When rhombohedral NiCdC2O6 (No. 148) is calculated with PBEsol, the max. atomic spin moment ms is 1.595 μB.
When MnRh2Ga (Fm-3m) (spins tetrahedral) is calculated with LDA, the max. atomic spin moment ms is 3.396 μB and the E − E(FM start) is 52.69 meV per Mn atom.
When cubic InCuCo4 (No. 216) (tetrahedral spin order) is calculated with PBEsol, the max. atomic spin moment ms is 0.696 μB and the relative energy vs. the run started with all spins parallel is 102.6 meV per Co atom.
We ran r²SCAN on SmAsO4 (I41/a) (-0.8% biaxial strain in the (001) plane) and found that its max. atomic spin moment ms is 4.930 μB, its ΔE vs. the undeformed cell is 1.393 meV/atom and its avg. in-plane stress (+ = tension) is -2.293 GPa.
As measured, FeBa2F6 (I4/mmm) has an ordered moment of 3.46 μB (for Fe, 4.2 K). We ran mBEEF on tetragonal FeBa2F6 (No. 139) and found that its max. atomic spin moment ms is 3.709 μB.
Measurements on unstrained MnTlF3 (cubic perovskite, Pm-3m) find an ordered moment of 4.9 μB (for Mn, 4.2 K, neutron diffraction). We ran mBJ on cubic MnTlF3 (No. 221) (uniaxial strain ∥ [001]: +1%) and found that its max. atomic spin moment ms is 4.603 μB.
When triclinic Ta2NiBr12 (No. 2) is calculated with MS-PBEl, the max. atomic spin moment ms is 1.508 μB.
When cubic ReRbF6 (No. 225) is calculated with PBEsol+SOC, the max. atomic spin moment ms is 1.429 μB and the largest magnitude of the atomic orbital moment μL is 0.732 μB.